Computed values

| formula | case | method | remark | result |
|---|---|---|---|---|
| non-crystalline InGaZnO₄ formed by cooling at 270 kelvin per picosecond | O atom (bonded to 3 In and 1 Zn; 2.61 Å from the defect) at an O vacancy holding one H (charge +1; as H on metal; the missing O was bonded to 2 In and 1 Ga; nearest metals Ga at 1.9 Å, In at 2.3 Å, In at 2.6 Å, Zn at 2.8 Å and In at 3.1 Å) | HSE06 on r2SCAN geometries | such values missed their lab check; a learned potential made the glass; the sign means little, as η is near 1 | oxygen-17 quadrupolar coupling C_Q 2.70 MHz |
| an isolated pair of neutral B and Hg atoms | lowest electronic state found, relative to the separate atoms | scalar-relativistic LDA | not checked against measurements | pair potential V(r) at r = 0.2 Å 6347.6 eV; pair potential V(r) at r = 0.25 Å 3922.0 eV; pair potential V(r) at r = 0.3 Å 2581.0 eV; pair potential V(r) at r = 0.35 Å 1754.0 eV; pair potential V(r) at r = 0.4 Å 1226.0 eV; pair potential V(r) at r = 0.45 Å 882.5 eV |